r²SCAN gives Cr at the Cu position in hexagonal β-CuCNS (substituted fraction x = 1/8) a unit-cell parameter a of 3.809 Å, a lattice parameter c of 11.00 Å, a mean shortest interatomic distance from the doping site of 1.974 Å and a relative change in volume per atom of 1.972 %.
r²SCAN predicts that LaAu₄AgGa₂ (R-3m) has a unit-cell parameter a of 4.448 Å, a lattice parameter c of 28.11 Å, a density ρ of 12.14 g/cm³, a mean distance to the closest neighbouring atom of 2.775 Å and a shortest interatomic distance of 2.699 Å.
r²SCAN predicts that Hf at the Sn position in MgCu₂SnTe₄ (I-42m) (substituted fraction x = 1/4) has a unit-cell parameter a of 6.234 Å, a lattice parameter c of 12.34 Å, an average distance from the dopant site to its 4 nearest neighbors of 2.745 Å and a relative change in volume per atom of -0.058 %.
r²SCAN predicts that Ba at the Rb position (6-fold site) in Rb₃RhH₆ (Fm-3m) (substituted fraction x = 1/12) has a unit-cell parameter a of 8.693 Å, an average distance from the dopant site to its 6 nearest neighbors of 2.640 Å and a relative change in volume per atom of -0.078 %.
r²SCAN predicts that Ni substituting for Zn in ZnO (I4cm) (1 in 16) has a unit-cell parameter a of 6.402 Å, a lattice parameter c of 5.154 Å, an average distance from the dopant site to its 4 nearest neighbors of 1.971 Å and a relative change in volume per atom of -0.243 %.
r²SCAN predicts that TaNbMo2C2 (P3m1) has a unit-cell parameter a of 3.101 Å and a lattice parameter c of 9.521 Å.
r²SCAN gives B at the Si position in Ag₂ZnSiS₄ (Pmn2₁) (substituted fraction x = 1/4) a unit-cell parameter a of 7.196 Å, a b-axis length of 7.023 Å, a lattice parameter c of 6.392 Å, an average distance from the dopant site to its 4 nearest neighbors of 1.939 Å and a relative change in volume per atom of -2.811 %.
PBEsol gives Hf₆VZn₅ (Cmmm) a unit-cell parameter a of 4.635 Å, a b-axis length of 13.87 Å, a lattice parameter c of 6.479 Å, a density ρ of 11.55 g/cm³, a mean distance to the closest neighbouring atom of 2.796 Å and a shortest interatomic distance of 2.776 Å.